Calculations on the tungsten silicide WSi₂ [#139] (C11b phase, strained along the (110) normal, no lateral cell relaxation) with r2SCAN (remark: past the first instability in r2SCAN) yield a stored elastic energy at 12% elongation of 219.2 meV atom⁻¹, a stored elastic energy at 15% elongation of 315.5 meV atom⁻¹, a stored elastic energy at 18% elongation of 418.8 meV atom⁻¹, a stored elastic energy at 21% elongation of 525.8 meV atom⁻¹, a stored elastic energy at 24% elongation of 633.9 meV atom⁻¹ and a stored elastic energy at 27% elongation of 740.8 meV atom⁻¹.
Calculations on SiO₂ [#152] (low-quartz structure, tension ∥ [101̄1], all other σ_ij = 0) with r2SCAN (remark: the indices depend on the axes' setting, which may be turned 180° about c from the usual one) yield a stored elastic energy at 27.5% elongation of 384.4 meV atom⁻¹, a stored elastic energy at 30% elongation of 464.0 meV atom⁻¹, a stored elastic energy at 32.5% elongation of 546.3 meV atom⁻¹, a stored elastic energy at 35% elongation of 629.3 meV atom⁻¹ and a stored elastic energy at 37.5% elongation of 709.2 meV atom⁻¹.
Calculations on an ordered alloy with C on 1 of 32 Si sites in Si [Fd-3m] (neutral Si31C cell of symmetry I-43m, in tension along [111], other stresses relaxed) with r2SCAN yield a stored elastic energy at 12.8% elongation of 167.3 meV atom⁻¹.
Calculations on the zirconium boride ZrB₂ [#191] (AlB₂-type, (0001)[21̄1̄0] shear, other stress components relaxed) with r2SCAN yield an energy increase ΔE relative to the unsheared crystal at 21% shear strain of 313.3 meV atom⁻¹.
With r2SCAN, we obtain for TiSi2 [Fddd] (C54 structure, axes b < a < c, in compression along [010], other stresses relaxed) an energy increase ΔE over the unstrained state at 12% compressive strain of 254.7 meV atom⁻¹.
Calculations on Mo [#229] (fully relaxed (001)[100] shear deformation) with r2SCAN yield an energy increase ΔE relative to the unsheared crystal at 21% shear strain of 226.2 meV atom⁻¹, an energy increase ΔE relative to the unsheared crystal at 24.5% shear strain of 304.9 meV atom⁻¹, an energy increase ΔE relative to the unsheared crystal at 26.2% shear strain of 348.6 meV atom⁻¹ and an energy increase ΔE relative to the unsheared crystal at 28% shear strain of 392.9 meV atom⁻¹.
With r2SCAN, we obtain for an ordered substitutional alloy with P occupying 1/8 of the As sites in gallium arsenide GaAs [#216] (neutral Ga₈As₇P supercell, space group F4̄3m, uniaxial tension along [111], all other stress components relaxed) a stored elastic energy at 1% elongation of 1.0 meV atom⁻¹, a stored elastic energy at 2.5% elongation of 6.0 meV atom⁻¹, a stored elastic energy at 5% elongation of 23.7 meV atom⁻¹, a stored elastic energy at 7.5% elongation of 51.3 meV atom⁻¹, a stored elastic energy at 10% elongation of 87.1 meV atom⁻¹ and a stored elastic energy at 12.5% elongation of 128.9 meV atom⁻¹.
Calculations on Ta [Im-3m] (in shear on (001) along [100], other stresses relaxed) with r2SCAN yield an energy increase ΔE relative to the unsheared crystal at 1.4% shear strain of 0.8 meV atom⁻¹, an energy increase ΔE relative to the unsheared crystal at 3.5% shear strain of 5.1 meV atom⁻¹, an energy increase ΔE relative to the unsheared crystal at 7% shear strain of 20.3 meV atom⁻¹, an energy increase ΔE relative to the unsheared crystal at 10.5% shear strain of 42.4 meV atom⁻¹, an energy increase ΔE relative to the unsheared crystal at 14% shear strain of 71.3 meV atom⁻¹ and an energy increase ΔE relative to the unsheared crystal at 17.5% shear strain of 111.3 meV atom⁻¹.
With r2SCAN, we obtain for the gallium nitride GaN [#186] (B4 structure, fully relaxed (pure) shear in the (112̄0)[0001] system) an energy increase ΔE relative to the unsheared crystal at 1.4% shear strain of 0.7 meV atom⁻¹, an energy increase ΔE relative to the unsheared crystal at 3.5% shear strain of 4.2 meV atom⁻¹, an energy increase ΔE relative to the unsheared crystal at 7% shear strain of 16.9 meV atom⁻¹, an energy increase ΔE relative to the unsheared crystal at 10.5% shear strain of 37.9 meV atom⁻¹, an energy increase ΔE relative to the unsheared crystal at 14% shear strain of 67.2 meV atom⁻¹ and an energy increase ΔE relative to the unsheared crystal at 17.5% shear strain of 104.7 meV atom⁻¹.
Calculations on Ge [#227] (compression ∥ [111], all other σ_ij = 0) with r2SCAN yield an energy increase ΔE over the unstrained state at 12% compressive strain of 166.4 meV atom⁻¹, an energy increase ΔE over the unstrained state at 14% compressive strain of 225.2 meV atom⁻¹, an energy increase ΔE over the unstrained state at 16% compressive strain of 290.9 meV atom⁻¹, an energy increase ΔE over the unstrained state at 17.4% compressive strain of 339.9 meV atom⁻¹, an energy increase ΔE over the unstrained state at 18% compressive strain of 360.7 meV atom⁻¹ and an energy increase ΔE over the unstrained state at 19% compressive strain of 395.7 meV atom⁻¹.
With r2SCAN, we obtain for CoSi2 [Fm-3m] (fluorite-type structure, in uniaxial strain normal to (111), lateral lattice held) a stored elastic energy at 12% elongation of 130.2 meV atom⁻¹, a stored elastic energy at 15% elongation of 183.3 meV atom⁻¹, a stored elastic energy at 18% elongation of 246.3 meV atom⁻¹, a stored elastic energy at 21% elongation of 318.2 meV atom⁻¹ and a stored elastic energy at 24% elongation of 397.2 meV atom⁻¹.
Calculations on an ordered substitutional alloy with B occupying 1/2 of the Al sites in aluminum nitride AlN [#186] (wurtzite, charge-neutral AlBN₂ supercell, space group P3m1, B occupying entire (0001) planes, uniaxial tension along [0001], other stress components relaxed) with r2SCAN yield a stored elastic energy at 15% elongation of 277.8 meV atom⁻¹, a stored elastic energy at 16.2% elongation of 313.0 meV atom⁻¹ and a stored elastic energy at 17.5% elongation of 347.2 meV atom⁻¹.